{"formula": "interface of Hg0.5Zn0.3125Mg0.1875Se with Cd0.875Mg0.125S0.25Se0.75 (substrate: ZnTe(110))", "xc": "HSE06 with spin–orbit coupling", "CBM of Cd0.875Mg0.125S0.25Se0.75 relative to Hg0.5Zn0.3125Mg0.1875Se [eV]": 0.477, "VBM of Hg0.5Zn0.3125Mg0.1875Se relative to Cd0.875Mg0.125S0.25Se0.75 [eV]": 0.323, "calculated Eg(Hg0.5Zn0.3125Mg0.1875Se) [eV]": 0.880, "calculated Eg(Cd0.875Mg0.125S0.25Se0.75) [eV]": 1.680}
{"formula": "interface of GaAs with In0.8125Ga0.1875P (substrate: GaAs0.75Sb0.25(001))", "xc": "HSE06 with spin–orbit coupling", "CBM of In0.8125Ga0.1875P relative to GaAs [eV]": 0.036, "VBM of GaAs relative to In0.8125Ga0.1875P [eV]": 0.491, "calculated Eg(GaAs) [eV]": 1.011, "calculated Eg(In0.8125Ga0.1875P) [eV]": 1.538}
{"formula": "interface of Al0.25Ga0.75As with AlAs0.9375P0.0625 (substrate: AlAs0.9375P0.0625(110))", "xc": "HSE06 with spin–orbit coupling", "CBM of AlAs0.9375P0.0625 relative to Al0.25Ga0.75As [eV]": -0.106, "VBM of Al0.25Ga0.75As relative to AlAs0.9375P0.0625 [eV]": 0.473, "calculated Eg(Al0.25Ga0.75As) [eV]": 1.622, "calculated Eg(AlAs0.9375P0.0625) [eV]": 1.989}
{"formula": "interface of Al0.8125Ga0.1875As with In0.0625Ga0.9375As (substrate: Al0.75Ga0.25As(001))", "xc": "HSE06 with spin–orbit coupling", "CBM of In0.0625Ga0.9375As relative to Al0.8125Ga0.1875As [eV]": -0.300, "VBM of Al0.8125Ga0.1875As relative to In0.0625Ga0.9375As [eV]": -0.500, "calculated Eg(Al0.8125Ga0.1875As) [eV]": 1.983, "calculated Eg(In0.0625Ga0.9375As) [eV]": 1.183}